r2SCAN run on SrIrO3 (space group C2/c, monoclinic) finished: color coordinate L* = 40, CIELAB red-green coordinate a* = 5, color parameter b* = -8, colour coordinate C* (CIELAB) = 10
r2SCAN+rVV10 run on BaRhPtBi2 (space group P21/m, monoclinic) finished: ε′(633 nm) = -3.9, imaginary relative permittivity (2nk) at 633 nm = 12